compound, space group, case, theory, remark, surface energy [J/m2]
ZrCu2Rb2S4(010), C2/m, 5.7 Å thick film, r2SCAN+rVV10, -, 0.72
NbHfCN(11-20), P3m1, 6.2 Å thick film, DFT (LDA), doubtful: it includes the strain energy of another functional's geometry, 3.46
Ag4Au3(001), C2/m, 12.5 Å thick film, PET-OMat-S (machine-learned potential), -, 0.72
HgCd4SeTe4(010), Cm, 6.8 Å thick film, HISS, doubtful: it includes the strain energy of another functional's geometry, 0.27
Al5CuNi2(11-20), R3m, 6.9 Å thick film, OFR2, doubtful: it includes the strain energy of another functional's geometry, 1.35
α-elemental boron(10-11), R-3m, 12.0 Å thick film, WC, doubtful: it includes the strain energy of another functional's geometry, 2.55
Cu6NiCo(11-20), P3m1, 6.2 Å thick film, EAM (force field), -, 1.81
SnMgNa2Se4(100), I-4, 13.8 Å thick film, HISS, doubtful: it includes the strain energy of another functional's geometry, 0.34
Ba2YS3, C2/m, "(010) surface, 18.9 Å film", r2SCAN+rVV10+SOC, doubtful: it includes the strain energy of another functional's geometry, 1.08
IrV2Te6(100), C2/m, 9.6 Å thick film, DFT (PBEsol), -, 0.70
Cd2RbCsP2(11-20), P-3m1, 4.4 Å thick film, r2SCAN+D4+SOC, -, 0.41
Li2KF3(100), I4/mmm, 5.6 Å thick film, PET-MAD-S 1.6 (machine-learned potential), -, 0.53
FeCo7, P-6m2, "(11-20) surface, 6.1 Å film", EAM (force field), -, 2.23
NiCoCaSi2(100), I-4m2, 3.9 Å thick film, PET-OMat-S (machine-learned potential), -, 1.43
Mo6TaTi2(010), C2/m, 13.2 Å thick film, PET-MAD-S 1.6 (machine-learned potential), -, 2.98
Ga2Zn2Y(100), I4/mmm, 10.1 Å thick film, vdW-DF3-opt2, doubtful: it includes the strain energy of another functional's geometry, 1.21